PBEsol predicts that BaSr2Ti3O9 (P-3m1) (+1.6% uniaxial strain along [11-20]) (remark: doubtful: the result may have an error that comes from the set-up or the analysis) has an orientationally averaged effective hole mass (harmonic average) of 1.180 m0.